Calculated properties

[LDA] orthorhombic ScSi in Pnma, #62: computed band gap = 0.00 eV [measured: ScSi (Cmcm): band gap 0 eV (metallic, no gap)]
[HSEsol] orthorhombic ordered Ga0.4Al0.6P0.6Sb0.4 in Imm2, #44: computed band gap = 1.47 eV
[HSE06] trigonal Hf2TiSiC4(11-20) slab in P3m1, #156, slab thickness = 6.8 Å: computed band gap = 1.36 eV
[HSE06] tetragonal LaSc2In3 in P4/mmm, #123: computed band gap = 0.00 eV
[LDA] cubic MgZrNi2(110) slab in Fm-3m, #225, slab thickness = 8.7 Å: computed band gap = 0.00 eV
[HSE06] tetragonal Rh5Zn in P4/mmm, #123: computed band gap = 0.00 eV
[MS2] In5BAs6 in Pm: computed band gap = 0.00 eV
[LDA] Tl2Cu2HfSe4 in C2/m: computed band gap = 0.21 eV